compound, space group, system, theory, remark, result
Ti3NiN, No. 63, -, DFT-PBEsol, -, formation energy -1.1 eV per atom
Fr2RbBiH6, Fm-3m, -, DFT-PBEsol, -, highest zone-centre vibration of the computed cell 1226 cm⁻¹; Poisson's ratio (Hill average) 0.269; longitudinal speed of sound in a polycrystal 2.267 km/s; transverse speed of sound in a polycrystal 1.275 km/s; elastic Debye temperature 147.3 K
MgBiS2Br, No. 12, -, MS-B86bl, -, formation energy -0.9 eV per atom
RhSn2, I4/mcm, -, DFT-PBEsol, -, density of states within about 0.2 eV of the Fermi level 0.393 states/eV per atom
In3GaS6, R3, -, r²SCAN+D3(BJ)-ATM, -, volume 21 Å³ per atom
WNbC2, No. 25, -, DFT-PBEsol, -, formation energy -0.2 eV per atom
PbAs2Te4, No. 166, -, optB88-vdW, doubtful: the gap is so narrow that the bands may be inverted, hole mass (harmonic mean over directions) 0.165 m_e
ScIn3Se6, No. 146, in the unit cell of ScIn3S6, hybrid DFT (HSE06), -, computed smallest direct gap 2.026 eV